{"formula": "Nb3Ir", "sg": "P4/mmm", "xc": "DFT (r2SCAN)", "shear modulus [GPa]": 68, "Young's modulus [GPa]": 184}
{"formula": "W2CrO9", "sg": "P-1", "xc": "r2SCAN+rVV10", "shear modulus [GPa]": 32, "Young's modulus [GPa]": 77}
{"formula": "NbAsO4", "sg": "P21/c", "xc": "r2SCAN+D3", "shear modulus [GPa]": 41, "Young's modulus [GPa]": 103}
{"formula": "Sc3Ni6Si2", "sg": "Im-3m", "xc": "DFT (r2SCAN)", "shear modulus [GPa]": 86, "Young's modulus [GPa]": 216}
{"formula": "SnPb2Cu", "sg": "I4/mcm", "xc": "DFT (r2SCAN)", "shear modulus [GPa]": 14, "Young's modulus [GPa]": 39}
{"formula": "Zr6Sn16TaMoO48", "sg": "P-31m", "xc": "DFT (r2SCAN)", "shear modulus [GPa]": 102, "Young's modulus [GPa]": 261}
{"formula": "HfBaSi3O9", "sg": "P-6c2", "xc": "DFT (r2SCAN)", "shear modulus [GPa]": 54, "Young's modulus [GPa]": 139}
{"formula": "Sc5Ge4Se14", "sg": "C2/m", "xc": "r2SCAN+rVV10", "shear modulus [GPa]": 15, "Young's modulus [GPa]": 39}
{"formula": "ErPrS3", "sg": "P2_1/m", "xc": "DFT (r2SCAN)", "shear modulus [GPa]": 41, "Young's modulus [GPa]": 104}
{"formula": "Ba4Tb8Rh14Ir9", "sg": "P2/m", "xc": "DFT (r2SCAN)", "shear modulus [GPa]": 45, "Young's modulus [GPa]": 119}
{"formula": "Cu3La2Ba10O6N6", "sg": "Immm", "xc": "DFT (r2SCAN)", "shear modulus [GPa]": 32, "Young's modulus [GPa]": 83}
{"formula": "Ga24NbB7N32", "sg": "P1", "xc": "DFT (r2SCAN)", "shear modulus [GPa]": 105, "Young's modulus [GPa]": 266}